First-principles data

[DFT-r2SCAN] WMnPt6 (P4/mmm): NN Pt–Pt separation = 2.74 Å, minimum W–Pt interatomic distance = 2.74 Å, minimum Mn–Pt interatomic distance = 2.78 Å
[DFT-r2SCAN] sodium plutonium fluoride (Na₂PuF₆) (Immm): calculated bandgap = 1.34 eV
[r2SCAN shifted to the HSE06 gap] BaAg2Ta2O7 (I4/mmm): refractive index perpendicular to the c axis at 589 nm = 2.20, refractive index nc at 589 nm = 2.31
[DFT-r2SCAN] intermetallic FeNi₅Pt₂ (I4/mmm): plasma energy ħω_p = 5.73 eV, rms band velocity at the Fermi level = 4.39 ×10⁵ m/s, bulk resistivity × electron mean free path = 8.66 ×10⁻¹⁶ Ω m², min. plasma freq. = 5.03 eV, largest principal plasma frequency = 6.05 eV, ρ0λ along the best axis = 7.43 ×10⁻¹⁶ Ω m²
[DFT-r2SCAN] PdPt6In (P4/mmm): ε2^inter(0.5 eV) = 117, ε2^inter(0.75 eV) = 70, ε2^inter(1 eV) = 45, ε2^inter(1.25 eV) = 36, ε2^inter(1.5 eV) = 30, ε2^inter(2 eV) = 20
[DFT-r2SCAN] zirconium copper germanide (Zr₂CuGe₂) (C2/m): plasma energy ħω_p = 3.16 eV, rms band velocity at the Fermi level = 3.81 ×10⁵ m/s, bulk resistivity × electron mean free path = 20.0 ×10⁻¹⁶ Ω m², min. plasma freq. = 2.74 eV, largest principal plasma frequency = 3.69 eV, ρ0λ along the best axis = 15.4 ×10⁻¹⁶ Ω m²
[r2SCAN+U] magnesium niobium vanadium oxide (MgNb₄VO₁₂) (P1): V quadrupolar coupling magnitude = 1.30 MHz, V NQR frequency ν_NQR (highest line) = 0.278 MHz
[DFT-r2SCAN] intermetallic ZrNiAl (P6̄2m): reflectivity (450 nm) = 55 %, reflectivity (550 nm) = 58 %, reflectivity (633 nm) = 59 %, reflectivity (650 nm) = 61 %